1. LiAlCl4, atomically thin sheet: r2SCAN meta-GGA IP 8.00 eV
2. CdCl2, atomically thin sheet: DFT (PBE) IP 8.05 eV